Calculated properties

We ran r2SCAN+rVV10 on CrHo2O2S4 (P-3m1) and found that its volume is 18.5 Å3/atom.

We ran DFT-r2SCAN on Ge4Nb5 (Pnma) and found that its ΔH_f is -0.45 eV atom⁻¹.

When GaLaO6W (P21/m) is calculated with DFT-r2SCAN, the density ρ is 7.07 g cm⁻³, the E_hull (compound itself excluded from the hull) is 49 meV per atom and the cohesive energy (E_coh) is 6.25 eV atom⁻¹.

When NPd2V2 (R-3m) is calculated with DFT-r2SCAN, the ΔH_f is -0.67 eV atom⁻¹.

We ran DFT-r2SCAN on Co2ThTl (Pmma) and found that its net magnetic moment μ is 0.00 Bohr magnetons per atom.

We ran r2SCAN+rVV10, by a search for non-collinear orders on Fe2Mg2Se5 (P-3m1) and found that its net magnetic moment (non-collinear calculation) is 0.00 μB per formula unit.

We ran r2SCAN+rVV10 on Ge3Mn7 (I4/mmm) and found that its ΔH_f is -0.20 eV atom⁻¹.

We ran PBEsol+DMFT at 600 K, paramagnetic on Nb5O15Sr4 (C2/m) and found that its DMFT mass renormalization is 1.20, its DMFT electronic specific heat coefficient per formula unit is 16.0 mJ/(mol K²), its largest instantaneous local magnetic moment along one axis from DMFT is 1.44 Bohr magnetons, its largest screened local moment along one axis from paramagnetic DMFT is 0.10 Bohr magnetons and its gap in the paramagnetic DMFT spectral function is 0.0 eV.

We ran DFT-r2SCAN on CoLa2N2 (I4/mmm) and found that its E_hull (compound itself excluded from the hull) is 57 meV per atom and its DOS(E_F) is 0.34 per eV per atom.

We ran r2SCAN+U on Cr2VO5 (P21/c) and found that its density ρ is 5.00 g cm⁻³ and its E_hull (compound itself excluded from the hull) is 26 meV per atom.

When RuIrO5 (C2221) is calculated with r2SCAN+U+rVV10, the net magnetic moment μ is 0.00 Bohr magnetons per atom.

We ran r2SCAN+rVV10 on AuInMoS4 (P2) and found that its density ρ is 5.58 g cm⁻³, its E_hull (compound itself excluded from the hull) is 56 meV per atom and its cohesive energy (E_coh) is 4.20 eV atom⁻¹.